Calculated properties

Within DFT-PBEsol, orthorhombic platinum monogermanide(001) surface (9.1 Å film) is found to have a N(E) within ~0.2 eV of EF of 0.440 states/eV per atom.

cubic CoCu3(110) surface (No. 225) (4.1 Å film) was studied in DFT-PBE, where its WF equals 4.71 eV.

Cd at the Na position (Cd_{Na}) in cubic NaLi7O4 (No. 215) (1 in 4) was studied in HSE06@PBE, where its computed widest gap in the density of states around EF equals 3.807 eV, its computed E_LUMO − E_HOMO equals 0.867 eV, its total magnetic moment per cell equals 0.987 Bohr magnetons and its largest on-site spin moment equals 0.125 Bohr magnetons.

Within DFT-PBEsol, a neutral Ge vacancy in GeSi2N4 (Cc) (28-atom cell, from the pure elements) is found to have a defect formation energy of 8.61 eV.

A neutral In-on-Sc antisite in InScAlN3 (P3m1) (24-atom cell) was studied in DFT (r2SCAN), where its computed widest gap in the density of states around EF equals 2.280 eV and its computed E_LUMO − E_HOMO equals 2.280 eV.

Within DFT (r2SCAN), the (11-20) surface of Pb4SnSe5 (R-3m) (8.7 Å film) is found to have an ionization potential of 4.75 eV.

hexagonal ScGa3C3(11-20) surface (No. 187) (3.4 Å film) was studied in r2SCAN+D3(BJ) (remark: doubtful: it includes the strain energy of another functional's geometry), where its specific surface energy equals 0.72 J/m².

Within TPSS, the (100) surface of Cd5Se4Te (I-4m2) (4.5 Å film) is found to have an ionization potential of 5.52 eV.

Within DFT-PBE, the (110) surface of Cs2MoTlF6 (Fm-3m) (10.1 Å film) is found to have a conduction band minimum below the vacuum level of 2.36 eV.

Within DFT (LDA), a neutral Zr-on-Hf antisite defect (Zr_{Hf}) (site 2 of 2) in monoclinic Hf2ZrTiSi8 (No. 6) (24-atom cell) is found to have a N(E) within ~0.4 eV of EF of 0.251 states/eV per atom.

rhombohedral NbSiC2 (No. 160) was studied in DFT-PBE, where its N(E) within ~0.2 eV of EF equals 0.470 states/eV per atom and its mean Fermi velocity ⟨vF⟩ equals 3.297 10⁵ m/s.

Within MACE-MPA-0 (machine-learned potential), the (010) surface of RhIrO4 (Cmmm) (9.5 Å film) is found to have a specific surface energy of 0.79 J/m².

Within MACE-MPA-0 (machine-learned potential), V substituting for Hf (8-fold site) in Hf5Si3N (P63/mcm) (1 in 20) is found to have an energy of substitution of 0.44 eV.

Within DFT (r2SCAN), wurtzite indium(III) nitride(10-10) surface (No. 186) (12.4 Å film) is found to have a specific surface energy of 1.44 J/m².

L12 PtFe3(111) surface (No. 221) (8.6 Å film) was studied in DFT (LDA), where its spin polarisation of the electronic states near the Fermi level equals -56.81 % and its largest on-site spin moment equals 2.772 Bohr magnetons.

A neutral Ge interstitial in α-quartz GeO2 (P3221) (27-atom cell, Ge-rich) was studied in DFT (LDA) (remark: doubtful), where its defect formation energy equals 2.04 eV.

zinc-blende SiGe(110) surface (11.9 Å film, hydrogen-capped) was studied in hybrid DFT (HSE06), where its conduction band minimum below the vacuum level equals 3.20 eV.

Within HSE06@PBE, rhombohedral GaAlSb2(11-20) surface (No. 160) (13.2 Å film) is found to have a computed E_gap of 1.17 eV.

GaAl4Sb5 (Imm2) was studied in DFT (r2SCAN), where its cell volume per atom equals 29.4 Å3/atom.

A neutral Cd vacancy (V_{Cd}) in rhombohedral CdInAlO4 (No. 160) (28-atom cell, from the pure elements) was studied in DFT-PBE, where its defect formation energy equals 4.48 eV.

Within PET-OMAD-S (machine-learned potential), a neutral Nb-on-W antisite defect (Nb_{W}) (site 1 of 2) in trigonal NbW2MoS8 (No. 156) (36-atom cell, from the pure elements) (remark: doubtful: it includes the strain energy of another functional's geometry) is found to have a defect formation energy of -0.87 eV.

Within PBE+D3(BJ), Sb at the Sn position (Sb_{Sn}) in 2H-tin(IV) sulfide (1 in 9) is found to have a unit-cell edge length a of 3.672 Å, a lattice parameter c of 5.788 Å, an avg. dopant–NN distance (6 neighbors) of 2.632 Å and a ΔV/V (per-atom volumes) of 0.076 %.

Within PET-OMat-S (machine-learned potential), cubic Cu3Pt(111) surface (No. 221) (10.6 Å film) is found to have a specific surface energy of 1.47 J/m².

Within PBE+D2, a freestanding sheet of hexagonal indium monotelluride (No. 194) (3 layers) is found to have an ionization potential of 4.90 eV.